Q: What does DFT (r2SCAN) give for strontium tantalum oxide (SrTa₂O₆) [C2/m] (remark: without LO-TO splitting)?
A: The highest optical phonon frequency at Γ is 858 cm^-1.

Q: What does hybrid DFT (HSE06) give for AgGaCl₃Br [P1] (under uniaxial strain of +1% in the [100] direction)?
A: The wavenumber of the lowest-lying optical phonon at the Brillouin zone centre (negative if imaginary) is 24.27 cm^-1.

Task: estimate the vdW-DF result for intermetallic RuNiZn₂ [P4/mmm].
Answer: density of states within about 0.2 eV of the Fermi energy 1.040 states/eV per atom and average electron speed at the Fermi level 2.901 10⁵ m/s

Q: What does DFT (PBEsol) give for intermetallic Ir₇Zn [Fm3̄m] (remark: without LO-TO splitting)?
A: The highest optical phonon frequency at Γ is 217 cm^-1.